First-principles data

| Crystal | Space group | System | Method | Remark | Result |
|---|---|---|---|---|---|
| BBeZr(11-20) surface | P-6m2 | 8.5 Å thick film | PBEsol | - | average DOS within approximately ±0.2 eV of the Fermi level 0.488 states/eV per atom |
| AgHf2(001) surface | I4/mmm | 17.7 Å thick film | PBE | - | average DOS within approximately ±0.2 eV of the Fermi level 1.077 states/eV per atom |
| HfN2V(11-20) surface | P-6m2 | 7.4 Å thick film | PBE | - | average DOS within approximately ±0.2 eV of the Fermi level 0.679 states/eV per atom |
| PtSn4 | Ccce | (001) surface, 13.1 Å film | PBE | - | average DOS within approximately ±0.2 eV of the Fermi level 0.489 states/eV per atom |
| Sb2Ti(101) surface | I4/mcm | 4.4 Å thick film | r2SCAN | - | average DOS within approximately ±0.2 eV of the Fermi level 0.919 states/eV per atom |
| Be2CaGe2(100) surface | P4/nmm | 3.9 Å thick film | rSCAN | doubtful | average DOS within approximately ±0.2 eV of the Fermi level 0.341 states/eV per atom |
| gamma′-Co3Ta(111) surface | - | 6.2 Å thick film | MS2 | - | average DOS within approximately ±0.2 eV of the Fermi level 0.903 states/eV per atom |
| CGeSiSn(11-20) surface | P3m1 | 5.6 Å thick film | PBE | - | average DOS within approximately ±0.2 eV of the Fermi level 0.349 states/eV per atom |
| B19 TiPt | Pmma | (100) surface, 9.1 Å film | PBEsol | doubtful: the cells may differ in a second way, such as a distortion that only some of them made, so their differences needn't come from the stated change | average DOS within approximately ±0.2 eV of the Fermi level 1.218 states/eV per atom |
| In(10-11) surface | R-3m | 8.6 Å thick film | PW91 | doubtful | average DOS within approximately ±0.2 eV of the Fermi level 0.504 states/eV per atom |
| orthorhombic PtSi(001) surface | Pnma | 11.9 Å thick film | PBEsol | - | average DOS within approximately ±0.2 eV of the Fermi level 0.279 states/eV per atom |
| GaInNSb | R3m | - | vdW-DF-C09 | - | average DOS within approximately ±0.2 eV of the Fermi level 0.200 states/eV per atom |
| C40 TaSi2 | P6222 | - | vdW-DF-cx | - | average DOS within approximately ±0.2 eV of the Fermi level 0.338 states/eV per atom |
| AgAuSSe(11-20) surface | R3m | 6.0 Å thick film | PBEsol | doubtful | average DOS within approximately ±0.2 eV of the Fermi level 0.371 states/eV per atom |
| karelianite (O3V2) | - | (0001) facet, 9.5 Å thick film | r2SCAN+D3(BJ)-ATM | - | average DOS within approximately ±0.2 eV of the Fermi level 0.483 states/eV per atom |
| CuHf2Pt(110) surface | P4/mmm | 9.4 Å thick film | PBE | - | average DOS within approximately ±0.2 eV of the Fermi level 0.949 states/eV per atom |
| W(110) surface | - | 6.7 Å thick film | r2SCAN | - | average DOS within approximately ±0.2 eV of the Fermi level 0.779 states/eV per atom |
| Br2PRbTi | P-6m2 | - | r2SCAN | - | average DOS within approximately ±0.2 eV of the Fermi level 0.241 states/eV per atom |
| CoGePd | P4/nmm | - | r2SCAN | - | average DOS within approximately ±0.2 eV of the Fermi level 0.600 states/eV per atom; near-E_F spin polarization -73.85 %; maximum atom-resolved spin moment 0.995 μ_B |
| TiVO4 | Cmmm | - | PBE | - | average DOS within approximately ±0.2 eV of the Fermi level 0.467 states/eV per atom; near-E_F spin polarization 99.74 %; maximum atom-resolved spin moment 0.914 μ_B |
| SrAgCuSi | R3m | (11-20) surface, 4.2 Å film | PBEsol | - | average DOS within approximately ±0.2 eV of the Fermi level 0.277 states/eV per atom |
| Pt2Mo-type Ni2V(001) surface | Immm | 11.3 Å thick film | r2SCAN | - | average DOS within approximately ±0.2 eV of the Fermi level 1.169 states/eV per atom |
| TaNb | Pm-3m | - | WC | - | average DOS within approximately ±0.2 eV of the Fermi level 1.448 states/eV per atom; Fermi velocity averaged over the Fermi surface 5.439 10⁵ m/s |
| S2Se2SnZr | P2/m | atomically thin sheet, 1 monolayer | PBE+D3(BJ) | doubtful | average DOS within approximately ±0.2 eV of the Fermi level 0.124 states/eV per atom |
| AsNbP | - | thin (100)-oriented layer, about 8 Å thick, orientation given in the ordered crystal's axes, with antimony in place of the outermost arsenic | PBEsol | - | average DOS within approximately ±0.2 eV of the Fermi level 0.471 states/eV per atom |
| ordered HfSSe0.5Te0.5 | Pm | atomically thin sheet, 1 monolayer | LDA | doubtful | average DOS within approximately ±0.2 eV of the Fermi level 0.121 states/eV per atom |
| dhcp Co(0001) surface | - | 10.1 Å thick film | PBE | - | average DOS within approximately ±0.2 eV of the Fermi level 0.974 states/eV per atom; near-E_F spin polarization -68.35 %; maximum atom-resolved spin moment 1.706 μ_B |
| GeSiW(100) surface | C2/m | 8.0 Å thick film | r2SCAN | - | average DOS within approximately ±0.2 eV of the Fermi level 0.534 states/eV per atom |
| GePdTi(10-10) surface | P-62m | 15.1 Å thick film | optB88-vdW | - | average DOS within approximately ±0.2 eV of the Fermi level 0.768 states/eV per atom |
| IMoP | P63mc | atomically thin sheet, 1 monolayer | LDA | doubtful | average DOS within approximately ±0.2 eV of the Fermi level 0.518 states/eV per atom |
| Ge2Sr | - | thin (11-20)-oriented layer, approx. thickness 8 Å, Ca instead of the outermost Sr | PBEsol | - | average DOS within approximately ±0.2 eV of the Fermi level 0.387 states/eV per atom |
| tetragonal PSn | - | - | PBE | - | average DOS within approximately ±0.2 eV of the Fermi level 0.248 states/eV per atom; Fermi velocity averaged over the Fermi surface 13.58 10⁵ m/s |